## H* on Mo(110) with 5.3 pre-adsorbed Cl* per nm², supercell area of 1.12 nm²
rev-vdW-DF2 results
d_min(H–Mo), adsorbate H to surface Mo: 1.89 Å